DFT results

cooperite (platinum monosulfide), +1.5% biaxial strain in the (001) plane
functional: WC
remark: without LO-TO splitting
maximum zone-center phonon frequency (no LO-TO splitting): 469 cm^-1